Computed values

one-shot HSE06 on r2SCAN+rVV10 orbitals and geometries predicts that a t-Hf₀.₅Zr₀.₅O₂ (100) slab in vacuum (P42/nmc, 8 cation layers) (hkl relative to a 3.6 Å × 3.6 Å × 5.2 Å cell, alternating Hf and Zr cation planes, each surface covered with 1 H₂O per 37 Å² cell) (remark: this method missed its lab check; it may have no barrier to the lower form; sensitive to the arrangement of H; only metastable; the k-mesh can miss a band edge) has an ionisation energy (from the bulk band edge, face with the higher vacuum level) of 8.59 eV and an ionisation energy (from the bulk band edge, face with the lower vacuum level) of 7.54 eV.

HSE06 on r2SCAN+rVV10 geometries predicts that a free-standing (010) slab of monoclinic (P21/c) ZrO₂ with 6 cation layers (HCl adsorbed on both faces, 1 per 27 Å² on each) (remark: this method missed its lab check; sensitive to the arrangement of H; the k-mesh can miss a band edge) has an ionisation energy (from the bulk band edge, mean of both faces) of 9.09 eV.